DFT results

Q: What does GFN1-xTB (tight binding) give for ordered InP0.75As0.25 (R3m)?
A: The volume is 27 Å³ per atom.